DFT results

When NiPd4Sn3Sr2 (space group #115) is calculated with DFT-r2SCAN, the states at the Fermi level per eV per atom of its element (Sr 4d) is 0.39, the states at the Fermi level per eV per atom of its element (Ni 3d) is 1.16, the states at the Fermi level per eV per atom of its element (Pd 4d) is 0.26, the states at the Fermi level per eV per atom of its element (Sn 5s) is 0.045 and the states at the Fermi level per eV per atom of its element (Sn 5p) is 0.61.